First-principles data

- native cobalt oxide, modelled as wurtzite CoO(0001) with 5.7 bridging OH/nm², reaction Ru(tmm)(CO)3 → Ru(tmm)(CO)2* + CO (Ru(tmm)(CO)3 = tricarbonyl(trimethylenemethane)ruthenium), 1.40 nm² cell: HSE06-D3(BJ)//r2SCAN+rVV10 (remark: not checked against measurements) reaction energy (from the separated reactants to the adsorbed products) 0.91 eV, reaction energy (from the separated reactants to the separated products) 0.50 eV, desorption energy of the gaseous product -0.42 eV
- a-InGaZnO4 (cooling rate 3 K/ps), In atom (bonded to 5 O at 2.08 to 2.39 Å), defect-free, quenched sample 3: HSE06 on r2SCAN geometries (remark: such values missed their lab check, which had only other elements; a learned potential made the glass) quadrupole coupling C_Q of ¹¹⁵In 189 MHz
- pristine monoclinic HfO2(-111), N atom (bonded to 2 C and Hf, and to Hf of the surface; N-C 1.46 to 1.48 Å, N-Hf 2.34 Å, N-surface Hf 2.38 Å) of intact adsorbed HfCp(NMe2)3, coverage 0.76 per nm²: HSE06 ΔSCF on r2SCAN+rVV10 geometries (remark: not checked against measurements) core-level N 1s binding-energy shift (relative to N bonded to 2 C and Hf in gaseous HfCp(NMe2)3) 0.63 eV
- gas-phase dissociative ionization e⁻ + Co(CO)(NO)(NCMe) → Co(CO)(NO) + MeCN⁺ + 2 e⁻, NCMe: acetonitrile: ωB97M-V//ωB97X-D3(BJ) (remark: not checked against measurements; spin-contaminated) thermochemical threshold energy at 0 K 12.93 eV
- a-TiO2 (4.1 OH/nm²), reaction O-H* + Ru(EtCp)2 → O-Ru(EtCp)* + EtCpH (Ru(EtCp)2 = bis(ethylcyclopentadienyl)ruthenium) at a full inhibitor layer of butanethiol (bound by BuSH + OH* → C4H9S* + H2O; 2.7 per nm²), 1.46 nm² cell: optB88-vdW//r2SCAN+rVV10 (remark: not checked against measurements; one patch of a glass that a learned potential made; the separated products may be too high) reaction energy (from the separated reactants to the separated products) 1.71 eV
- a-SiO2 with 4.1 OH/nm², etch step (*O)3Si(OH) + HF(g) + NH3(g) → (*O)3SiF + H2O(g) + NH3(g) (HF replacing OH, with NH3 as the proton's relay), at a site where one Si atom starts bonded to O at 1.60, O at 1.63, O at 1.64, O at 1.64 Å, 1.45 nm² cell: ωB97M-V//r2SCAN+rVV10 with a CCSD(T) cluster correction (remark: r2SCAN+rVV10 missed its lab check on barriers; a higher saddle may lie on the way; one patch of a glass that a learned potential made; one site of one small amorphous model; the surface is metastable, as it has a lower form) activation barrier (from the adsorbed state) 0.90 eV, transition-state energy (relative to the separated reactants) -0.65 eV, reverse barrier (from an intermediate) 0.38 eV, overall barrier (largest rise from any state to a later one, desorption included) 1.30 eV
- gas-phase dissociation As(tBu)⁻ → As + tBu⁻: ωB97M-V//ωB97X-D3(BJ) (remark: not checked against measurements) dissociation energy at 0 K 3.12 eV
- Nb(110) with 7.3 F/nm² on the terrace, etch step *NbF4 + *F → NbF5(g) (the Nb is an adatom, and takes F from the terrace), 1.23 nm² cell: RPBE//r2SCAN+rVV10 (remark: not checked against measurements) reaction energy (to the separated products) 1.67 eV, reaction energy (to the adsorbed products, before desorption) 0.96 eV, desorption energy of the gaseous product 0.72 eV, reaction energy (to the adsorbed product in its lowest form found) 0.66 eV, desorption energy of the gaseous product (from its lowest adsorbed form found) 1.02 eV
- Cl⁻ formation from gaseous GeCl(OH)3 by electron-induced ion-pair dissociation, leaving Ge(OH)3⁺: CCSD(T)//ωB97X-D3(BJ) (remark: not checked against measurements) thermochemical threshold energy at 0 K 8.28 eV
- gas-phase abstraction Rh(cod)Cp + CH3 → Rh(cyclo[CH2CH2CHCHCH2CHCHCH])Cp + CH4, cod: 1,5-cyclooctadiene: transition-state theory with Eckart tunneling on PW6B95-D3(BJ)//ωB97X-D3(BJ) (remark: not checked against measurements) log10 of the rate constant in cm³ molecule⁻¹ s⁻¹ (100 °C, high-pressure limit) -15.9, log10 of the rate constant in cm³ molecule⁻¹ s⁻¹ (200 °C, high-pressure limit) -15.4, log10 of the rate constant in cm³ molecule⁻¹ s⁻¹ (300 °C, high-pressure limit) -15.0, log10 of the rate constant in cm³ molecule⁻¹ s⁻¹ (400 °C, high-pressure limit) -14.7
- interstitial H in amorphous In-Ga-Zn oxide (In:Ga:Zn = 10:1:1), mean over sites, Fermi level at the conduction band minimum, against ½H2: DD-PBE0 (remark: a learned potential made the glass; not checked against measurements; some of its traps are shallow in r2SCAN, and may ionise in a larger cell) formation energy (charge -1) 0.66 eV
- O interstitial in amorphous In-Zn-O (In:Zn = 2:1), at a site where it rests at charge 0 as a peroxide ion, with O bonded to Zn at 1.96 Å, In at 2.20 Å, In at 2.56 Å, and O bonded to Zn at 2.03 Å, In at 2.23 Å, Fermi level at the conduction band minimum, against ½O2: HSE06 (relaxed in HSE06) (remark: a learned potential made the glass; not checked against measurements, and a related check on crystals missed; one site in one model; the glass itself moved as HSE06 relaxed it) formation energy (charge 0) 0.66 eV, formation energy (charge -1) 0.44 eV, formation energy (charge -2) -0.19 eV